Computed values

formula; case; functional; remark; result
Ba–Ir pair (neutral atoms, isolated); lowest electronic state found, classical scattering by the repulsive part of the potential, Ba striking Ir at rest, by laboratory energy; scalar-relativistic r²SCAN; not checked against measurements; "stopping cross section due to elastic nuclear collisions at 171 eV 460 eV Å²; stopping cross section due to elastic nuclear collisions at 514 eV 945 eV Å²; stopping cross section due to elastic nuclear collisions at 1714 eV 1870 eV Å²; stopping cross section due to elastic nuclear collisions at 5143 eV 3160 eV Å²"
P at the Σ7 (21-30)[0001] symmetric tilt grain boundary in hcp Ru; one solute atom per 0.61 nm²; r2SCAN; this method missed its lab check; segregation energy at the most stable site, relative to a substitutional site in bulk Ru (negative = favorable segregation) -2.17 eV